First-principles data

demicheleite-(I) (BiSI), Va_I[0], 24 atoms per supercell, pure elements as reference by PBEsol+D3(BJ) (remark: doubtful: it relaxed to a cell whose proportions differ from the given one's by over 8%) -> formation energy E_f 3.07 eV
MgZn2S3 [P3m1, #156], Va_Mg[0], cell size N_atoms = 24 by DFT-PBE (remark: doubtful) -> M_tot per cell 0.382 μ_B, largest local spin magnetic moment μ_spin 0.206 μ_B
alpha-cristobalite-like CO2 [P41212], (001) surface, 4.2 Å film by WC -> γ_surf -0.25 J/m²
ordered TiCl1.5Br1.5 [Pm, #6] by PBE+D3(BJ) -> net magnetization 0.04 μB/atom
VGeO4 [Cmmm], (010) surface, 6.4 Å film by DFT-PBEsol -> DOS within ~0.2 eV of EF 0.220 states/eV per atom, spin polarisation near the Fermi level 98.68 %, largest local spin magnetic moment μ_spin 0.985 μ_B
MgCdS2 [P3m1], neutral Mg vacancy, 36-atom cell, from the pure elements by DFT-r2SCAN -> formation energy E_f 6.51 eV
CdPtF6 [R-3], Ga substituting for Cd, 1 in 4 by HSE06@PBE (remark: doubtful) -> M_tot per cell 1 μ_B
ordered Mg0.5Zn0.5Se [P63mc, #186], (10-10) facet, 7.2 Å slab by DFT-PBE -> conduction band minimum below the vacuum level 4.06 eV
hexagonal GaP, (10-10) facet, 10.1 Å slab by DFT-PBE -> average nearest-neighbor distance ⟨dNN⟩ 2.338 Å, film thickness measured between the outermost atomic centers 8.289 Å, minimum interatomic distance 2.272 Å
TaSiC2 [P63mc], In substituting for Si, 1 in 8 by DFT-PBE -> cell length a 3.263 Å, c-axis lattice parameter 11.11 Å, mean dopant–neighbour distance over the 4 closest atoms 2.192 Å, volume change per atom 2.727 %
Ta2NbCN2 [P1], neutral Ta vacancy (3-fold site), 36-atom cell by r2SCAN+SOC -> DOS within ~0.4 eV of EF 0.262 states/eV per atom
Al4GeO8 [C2/m, #12], (001) facet, 22.7 Å slab by LAK (remark: doubtful: it includes the strain energy of another functional's geometry) -> γ_surf 1.69 J/m²